Ni$_{5}$Co$_{3}$Ge$_{5}$Si$_{3}$ (Pm) by GGA-PBE -> ΔE$_{f}$ -0.36 eV/atom
GaZnPS (R3m), N$_\text{S}$ center, on 1 of 7 sublattice sites by r2SCAN meta-GGA -> theoretical widest band gap in the vicinity of the Fermi level 2.117 eV, theoretical E$_{LUMO}$ − E$_{HOMO}$ 0.000 eV
MgMnS2 (Cm), (010) surface, 7.3 Å film by GGA-PBE (remark: not the ground state) -> largest local magnetic moment (spin contribution) 4.185 Bohr magnetons
Al$_{3}$Ta (Cmmm) by r2SCAN meta-GGA -> average DOS within approximately ±0.4 eV of the Fermi level 0.442 states/eV per atom
MoHfN$_{2}$ (11$\bar{2}$0) (P$\bar{6}$m2), 5.5 Å thick film by GGA-PBEsol -> average DOS within approximately ±0.2 eV of the Fermi level 0.258 states/eV per atom
CdYCsSe$_{3}$ (Cmcm), neutral v$_\text{Cd}$ center, supercell size: 36 atoms, reference: pure elements by GGA-PBEsol -> E$_{form}$ 3.09 eV
Al2PAs (R3m), neutral Al vacancy (next to 3 As and 1 P), 28-atom cell by HSEsol (remark: doubtful: the moment doesn't fit the electron count, so bands are partly filled on this k-mesh) -> theoretical widest band gap in the vicinity of the Fermi level 1.105 eV, theoretical E$_{LUMO}$ − E$_{HOMO}$ 0.000 eV, total spin moment per cell 1.499 Bohr magnetons, largest local magnetic moment (spin contribution) 0.300 Bohr magnetons
CdO (110) (Fm$\bar{3}$m), 5.0 Å thick film by r2SCAN+rVV10 -> work function 4.91 eV